At the PBEsol level, NiPd2Sc3 (P4/mmm, tetragonal) shows an enthalpy of formation of -0.8 eV/atom.